formula & space group & case & theory & remark & formation energy E$_f$ [eV] \\
\hline
ordered In$_{0.125}$Ga$_{0.5}$Al$_{0.375}$N & P3m1, no. 156 & neutral N monovacancy ($\mathrm{V_{N}}$) (site 8 of 8), 48-atom cell, from the pure elements & HSE06 & doubtful: it includes the strain energy of another functional's geometry & 5.35 \\